Calculated properties

1. L21 InAg2Er, (110) surface, 9.7 Å thick layer: PET-OMat-S (machine-learned potential) surface energy 0.93 J/m2
2. AuCsH3 (space group I4/mmm), (100) surface, 6.2 Å thick layer: r²SCAN surface energy 0.16 J/m2